| Crystal | Case | Theory | Remark | Quadrupole coupling C_Q of ¹⁷O [MHz] |
|---|---|---|---|---|
| reduced-density amorphous InGaZnO4 (ρ = 4.75 g cm⁻³) | O atom (bonded to 1 In, 1 Ga and 1 Zn; 3.62 Å from the defect) at interstitial H (charge -1; as H on metal; nearest metals In at 1.8 Å, Ga at 3.0 Å, Ga at 3.0 Å, In at 3.0 Å and Zn at 3.1 Å) | LAK on r2SCAN geometries | such values missed their lab check; a learned potential made the glass; usually not the lowest form at this charge | -3.88 |